Calculated properties

Calculations on yttrium incorporated on the zirconium sublattice adjacent to hydrogen at an interstitial site in baddeleyite (zirconia) (charge +1, spin 1/2, about C1 symmetry, nucleus: O with 2 Zr at 2.03 to 2.10 Å and 1 Y at 2.16 Å, 2.74 Å from the atom with the most spin) with r2SCAN on HSE06 geometries (remark: a lower, rearranged state exists; the sign means little, as η is near 1) yield a quadrupole coupling eQVzz/h of ¹⁷O of 1.24 MHz.
Calculations on scandium incorporated on the hafnium sublattice adjacent to tungsten incorporated on the hafnium sublattice in monoclinic hafnium oxide (charge 0, spin 1/2, about C1 symmetry, nucleus: O with 1 W at 1.92 Å and 2 Hf at 2.15 to 2.18 Å, 1.92 Å from the atom with the most spin) with r2SCAN on HSE06 geometries (remark: the sign means little, as η is near 1) yield a quadrupole coupling eQVzz/h of ¹⁷O of -2.31 MHz.
Calculations on fluorine incorporated on the oxygen sublattice adjacent to tungsten incorporated on the hafnium sublattice in ordered Hf$_{0.5}$Zr$_{0.5}$O$_{2}$ [Pc, no. 7] (polar orthorhombic phase, Hf and Zr in alternate (001) planes, charge +1, spin 1, on the O site with 2 Hf and 1 Zr at a mean 2.11 Å, about C1 symmetry, nucleus: O with 1 W at 2.07 Å, 2 Zr at 2.15 to 2.28 Å and 1 Hf at 2.23 Å, 2.07 Å from the atom with the most spin) with r2SCAN on HSE06 geometries (remark: the sign means little, as η is near 1) yield a quadrupole coupling eQVzz/h of ¹⁷O of -1.47 MHz.
With HSE, we obtain for bismuth incorporated on the aluminum sublattice in corundum (alumina) (charge +1, spin 1/2, about C3 symmetry, nucleus: O with 4 Al at 1.83 to 2.00 Å, 4.2 Å from the atom with the most spin, mean of 3 alike) (remark: the sign means little, as η is near 1) a quadrupole coupling eQVzz/h of ¹⁷O of -2.10 MHz and a field-gradient asymmetry η of 0.98.